Within r2SCAN, Be<sub>2</sub>PN<sub>3</sub> (space group Cmc2<sub>1</sub>) is found to have a formation energy of -1.17 eV/atom.